Calculated properties

Compound; Symmetry; Theory; Result
ScTiMn4; F-43m, No. 216; optB88-vdW; theoretical band gap E_g 0.00 eV
TiTaO4; I4_1md, No. 109; DFT-HSE06; net spin moment 0.17 μB/atom